Calculations on rhombohedral ordered Ge1.5Si1.5N4 (space group R3, no. 146) with PET-OMAD-S (machine-learned potential) yield a second-order elastic constant C44 of 101.7 GPa.